[r²SCAN] PdP(112̄1) slab (P6₃/mmc, hexagonal): surface energy σ = 0.6 J/m^2